Computed values

Calculations on the Y-Ga compound Y5Ga4 (C2/m, monoclinic) (same cell size and shape as La5Ga4) with r2SCAN yield a density of states within about 0.2 eV of the Fermi level of 0.770 states/eV per atom.
Calculations on ordered AlP0.8As0.2 (R-3m, rhombohedral) with LDA yield a density of states within about 0.2 eV of the Fermi level of 0.317 states/eV per atom.
Calculations on the Cr-Ru-Ir compound CrRuIr2 (P4/mmm, tetragonal) (same cell size and shape as NbRuIr2) with LDA yield a density of states within about 0.2 eV of the Fermi level of 1.018 states/eV per atom, a mean Fermi velocity of 4.539 10⁵ m/s, a spin polarisation near the Fermi level of 26.35 % and a largest spin moment on one atom of 1.419 μB.
With r2SCAN, we obtain for the scandium rhodium silver boride Sc2Rh4Ag2B (I4/mmm, tetragonal) (same cell size and shape as Sc2Rh4Cu2B) a density of states within about 0.2 eV of the Fermi level of 0.262 states/eV per atom.
Calculations on the Mn-Co-Pt compound MnCo4Pt (P2/m, monoclinic) with TM yield a density of states within about 0.2 eV of the Fermi level of 0.814 states/eV per atom, a spin polarisation near the Fermi level of -49.48 % and a largest spin moment on one atom of 3.026 μB.
With rSCAN, we obtain for SnSe (stannous selenide) (Pm-3m, cubic) (same cell size and shape as PbSe) a density of states within about 0.2 eV of the Fermi level of 0.451 states/eV per atom and a mean Fermi velocity of 5.799 10⁵ m/s.
Calculations on Sc4SiGe3 (Cm) with r²SCAN+D3(BJ)+SOC yield a density of states within about 0.2 eV of the Fermi level of 0.468 states/eV per atom.
With PBEsol, we obtain for In2BPAs2 (Imm2, orthorhombic) a density of states within about 0.2 eV of the Fermi level of 0.091 states/eV per atom.
Calculations on the V-Mn-Ir-Au compound VMnIrAu (Pmmm, orthorhombic) with PBEsol (remark: doubtful) yield a density of states within about 0.2 eV of the Fermi level of 0.575 states/eV per atom, a mean Fermi velocity of 3.411 10⁵ m/s, a spin polarisation near the Fermi level of -56.91 %, a largest spin moment on one atom of 2.934 μB, a magnetocrystalline anisotropy (positive for an easy axis) of -0.435 meV/atom and a magnetocrystalline anisotropy per volume (positive for an easy axis) of -4.997 MJ/m³.
Calculations on Mo2VSi2 (P4/mbm) (+2.4% biaxial strain in the (001) plane, other dimensions held) with TM yield a density of states within about 0.2 eV of the Fermi level of 0.862 states/eV per atom.
With r2SCAN, we obtain for the barium silver indium selenide BaAg2InSe4 (I-42m, tetragonal) a density of states within about 0.2 eV of the Fermi level of 0.333 states/eV per atom.
Calculations on InAlSe2 (R-3m) with optB88-vdW yield a density of states within about 0.2 eV of the Fermi level of 0.058 states/eV per atom, a shear modulus (Hill average) of 23.24 GPa, a Young's modulus (Hill average) of 60.08 GPa, an elastic constant C11 of 86.86 GPa, an elastic constant C12 of 28.96 GPa and an elastic constant C13 of 29.02 GPa.
With PBEsol, we obtain for the Ru-Co-Cu compound Ru2CoCu5 (P3m1, trigonal) a density of states within about 0.2 eV of the Fermi level of 0.870 states/eV per atom, a spin polarisation near the Fermi level of -10.49 % and a largest spin moment on one atom of 1.114 μB.
With HSE12s, we obtain for the hafnium phosphide Hf5P4 (I4/m, tetragonal) a density of states within about 0.2 eV of the Fermi level of 0.445 states/eV per atom.
With r²SCAN+rVV10, we obtain for the tantalum hafnium carbide TaHf2C2 (R-3m, rhombohedral) a density of states within about 0.2 eV of the Fermi level of 0.659 states/eV per atom.
With PBEsol, we obtain for the Ni-Fe-Pt compound Ni3FePt4 (P4/mmm, tetragonal) a density of states within about 0.2 eV of the Fermi level of 1.326 states/eV per atom, a spin polarisation near the Fermi level of -40.12 %, a shear modulus (Hill average) of 106.0 GPa, a Young's modulus (Hill average) of 277.8 GPa, an elastic constant C11 of 424.4 GPa and an elastic constant C12 of 136.2 GPa.
With WC, we obtain for the Rh-Co compound RhCo (Pm-3m, cubic) a density of states within about 0.2 eV of the Fermi level of 1.626 states/eV per atom, a mean Fermi velocity of 2.907 10⁵ m/s, a spin polarisation near the Fermi level of -51.44 % and a largest spin moment on one atom of 1.990 μB.
Calculations on the Nb-Ru compound Nb7Ru (Im-3m, cubic) (+4.5% [001] uniaxial strain) with HSE06 yield a density of states within about 0.2 eV of the Fermi level of 0.877 states/eV per atom, an energy relative to the unstrained cell of 21.45 meV/atom and a uniaxial stress, positive in tension of 9.525 GPa.
Calculations on the Rh-Fe compound Rh4Fe (R-3m, rhombohedral) with PBEsol+SOC yield a density of states within about 0.2 eV of the Fermi level of 1.282 states/eV per atom, a largest spin moment on one atom of 2.559 μB and a largest orbital moment on one atom, in size of 0.074 μB.
With r2SCAN, we obtain for Pd5SnAs2 (Immm) (on the lattice of Ni5SnAs2) a density of states within about 0.2 eV of the Fermi level of 0.359 states/eV per atom.
With vdW-DF3-opt2, we obtain for the Ag-Al compound Ag3Al5 (Pmmm, orthorhombic) (same cell size and shape as Ag3Sn5) a density of states within about 0.2 eV of the Fermi level of 0.453 states/eV per atom.
Calculations on the Hf-Ru-Cu compound HfRu2Cu (P4/mmm, tetragonal) (at p = 8 GPa) with PBEsol yield a density of states within about 0.2 eV of the Fermi level of 1.080 states/eV per atom and a mean Fermi velocity of 3.481 10⁵ m/s.
Calculations on MoW2S4Se2 (P-3m1, trigonal) with r²SCAN+rVV10 yield a density of states within about 0.2 eV of the Fermi level of 0.377 states/eV per atom.
Calculations on the V-Pd-Ga compound V6PdGa (Pm-3, cubic) (same cell size and shape as Cr6PdGa) with TM yield a density of states within about 0.2 eV of the Fermi level of 1.541 states/eV per atom.